Computed values

We ran GGA-PBEsol on a Pt substitutional on Zn in wurtzite ZnO (P6_3mc, hexagonal) (neutral, 2 unpaired electrons, Pt relaxed off the site) (remark: sensitive to a small gap between the defect's levels) and found that its minimum principal value of the onsite force-constant tensor Φii of the platinum atom is 8.5 eV/Å², its on-site force constant of Pt along the intermediate principal axis is 8.7 eV/Å² and its on-site force constant of Pt along the stiffest direction is 18.7 eV/Å².